First-principles data

underdense amorphous InGaZnO4 of density 5.24 g/cm³, O atom (bonded to 1 In, 1 Ga and 1 Zn; 3.40 Å from the defect) at an O vacancy holding one H (charge -1; as H on metal; the missing O was bonded to 2 In and 1 Zn; nearest metals In at 1.6 Å, In at 1.8 Å, Zn at 2.2 Å, Zn at 2.6 Å and In at 3.4 Å); HSE06 on r2SCAN geometries (remark: such values missed their lab check; a learned potential made the glass; metals trap two of the electrons, and in HSE06 such forms are almost never as stable as charge +1); quadrupole coupling C_Q of ¹⁷O: -4.51 MHz